La<sub>8</sub>Si<sub>5</sub>Sb (I-4) by r2SCAN -> average Bader volume per La atom 24.9 Å3, average Bader volume per Si atom 35.4 Å3, average Bader volume per Sb atom 40.6 Å3
ZrRhSi (P21/m) by r2SCAN -> average Bader volume per Zr atom 13.5 Å3, average Bader volume per Rh atom 18.7 Å3, average Bader volume per Si atom 15.7 Å3
Mg<sub>5</sub>RhAg (P4/mmm) by r2SCAN -> average Bader volume per Mg atom 7.7 Å3, average Bader volume per Rh atom 56.0 Å3, average Bader volume per Ag atom 42.9 Å3
Ti<sub>11</sub>O<sub>18</sub> (P1) by r2SCAN+U -> average Bader volume per Ti atom 7.9 Å3, average Bader volume per O atom 12.8 Å3
Mn<sub>6</sub>Co<sub>5</sub>Ge (Cmmm) by r2SCAN -> average Bader volume per Mn atom 10.9 Å3, average Bader volume per Co atom 12.8 Å3, average Bader volume per Ge atom 16.0 Å3
AuGeTe<sub>3</sub> (C2/m) by r2SCAN+rVV10 -> average Bader volume per Au atom 25.3 Å3, average Bader volume per Ge atom 21.2 Å3, average Bader volume per Te atom 35.6 Å3
Sc<sub>2</sub>CoInC (P4/mmm) by r2SCAN -> average Bader volume per Sc atom 11.0 Å3, average Bader volume per Co atom 15.6 Å3, average Bader volume per In atom 29.4 Å3, average Bader volume per C atom 13.8 Å3
K<sub>2</sub>MoO<sub>3</sub>S (C2/m) by r2SCAN -> average Bader volume per K atom 20.0 Å3, average Bader volume per Mo atom 11.9 Å3, average Bader volume per O atom 18.6 Å3, average Bader volume per S atom 35.3 Å3
AgPtF6 (C2/c) by r2SCAN -> average Bader volume per Ag atom 15.6 Å3, average Bader volume per Pt atom 11.9 Å3, average Bader volume per F atom 13.4 Å3
Fe<sub>2</sub>SnI<sub>8</sub> (C2/m) by r2SCAN+U+rVV10 -> average Bader volume per Fe atom 14.2 Å3, average Bader volume per Sn atom 24.6 Å3, average Bader volume per I atom 49.3 Å3
YMgPt<sub>2</sub>Zn<sub>2</sub> (P-3m1) by r2SCAN -> average Bader volume per Y atom 15.3 Å3, average Bader volume per Mg atom 5.7 Å3, average Bader volume per Pt atom 28.3 Å3, average Bader volume per Zn atom 15.0 Å3
Ca<sub>8</sub>In<sub>2</sub>Sn (C2/m) by r2SCAN -> average Bader volume per Ca atom 19.5 Å3, average Bader volume per In atom 70.0 Å3, average Bader volume per Sn atom 70.5 Å3